{"formula": "HfGeSi2N4O2", "sg": "P1, No. 1", "xc": "LAK", "remark": "doubtful: it includes the strain energy of another functional's geometry", "mixing energy relative to GeSiN2O and HfSiN2O in the Cm structure [meV/atom]": 25.90}